compound, system, theory, remark, result
hydroxylated α-cristobalite SiO2(101) with 4.9 single silanols per nm², "reaction O-Mn(iPr-amd)* + NH3 → O-Mn(NH2)* + HiPr-amd (co-reactant's ligand exchange; following O-H* + Mn(iPr-amd)2 → O-Mn(iPr-amd)* + HiPr-amd; the grafted Mn is bonded to one O and one OH of the surface; iPr-amd = N,N'-diisopropylacetamidinato), 1.63 nm² cell", transition-state theory on HSE06-D3(BJ)//r²SCAN+rVV10, r2SCAN+rVV10 missed its lab check on barriers; a barrierless path may exist, "log10 of the rate constant of crossing the barrier in s⁻¹ (from the adsorbed state, 400 °C) 6.1"
(0001)-oriented β-Si3N4 covered by NH2 and NH species at respective areal densities of 6.0 and 6.0 per nm², "etch step (*N)2(*NH)Si(OCH3) + HF(g) + H2O(g) → (*N)2SiF(OCH3)···*NH2 + H2O(g) (HF adding across the Si-N back bond (to *NH), with H2O as the proton's relay), 1.50 nm² cell", transition-state theory on RPBE//r²SCAN+rVV10, r2SCAN+rVV10 missed its lab check on barriers; the products lie above the transition state, "log10 of the rate constant of crossing the barrier in s⁻¹ (from the adsorbed state, 25 °C) -11.6; log10 of the rate constant of crossing the barrier in s⁻¹ (from the adsorbed state, 250 °C) -1.2; log10 of the rate constant of crossing the barrier in s⁻¹ (from the adsorbed state, 600 °C) 4.3"
"hydroxylated HfO2(-111) of the monoclinic phase, with 2.3 terminal and 2.3 bridging OH groups per nm²", "reaction O-H* + SnI4 → O-SnI3* + HI (first ligand exchange), 1.31 nm² cell", transition-state theory on HSE06-D3(BJ)//r²SCAN+rVV10, r2SCAN+rVV10 missed its lab check on barriers; the products lie above the transition state, "log10 of the rate constant of crossing the barrier in s⁻¹ (from an intermediate, 100 °C) 0.4; log10 of the rate constant of crossing the barrier in s⁻¹ (from an intermediate, 200 °C) 3.2; log10 of the rate constant of crossing the barrier in s⁻¹ (from an intermediate, 300 °C) 5.1; log10 of the rate constant of crossing the barrier in s⁻¹ (from an intermediate, 400 °C) 6.4"
otherwise adsorbate-free Ge(001)-(2×1), "reaction Cl* + H* → HCl(g) (recombinative desorption) at facing atoms of two dimer rows (Ge-Cl and Sn-H), 2.56 nm² cell", transition-state theory on HSE06-D3(BJ)//r²SCAN+rVV10, r2SCAN+rVV10 missed its lab check on barriers; the products lie above the transition state, log10 of the rate constant of crossing the barrier in s⁻¹ (300 °C) 3.8; log10 of the rate constant of crossing the barrier in s⁻¹ (400 °C) 5.2; log10 of the rate constant of crossing the barrier in s⁻¹ (500 °C) 6.2